First-principles data

Sc<sub>2</sub>CrC<sub>2</sub> (C2/m)
functional: DFT-r2SCAN
average volume per atom: 13.4 Å^3/atom

WPt<sub>2</sub> (P6/mmm)
functional: EAM (force field)
average volume per atom: 16.6 Å^3/atom

Lu<sub>4</sub>Sc<sub>2</sub>IrO<sub>12</sub> (P1)
functional: DFT-PBEsol
average volume per atom: 12.1 Å^3/atom

Nb<sub>5</sub>Ir<sub>4</sub>Pd (P4/mmm)
functional: PET-OMAD-S (machine-learned potential)
average volume per atom: 15.6 Å^3/atom

YBiMo<sub>2</sub>N<sub>6</sub> (C2/c)
functional: DFT-PBEsol
average volume per atom: 15.1 Å^3/atom

LiAuH<sub>2</sub> (R-3m)
functional: DFT-HSE06
average volume per atom: 10.8 Å^3/atom

Ti3Si5Ge (C2)
functional: DFT-PBEsol
average volume per atom: 14.1 Å^3/atom

HfVO<sub>4</sub> (Pmmm)
functional: DFT-PBEsol
average volume per atom: 11.2 Å^3/atom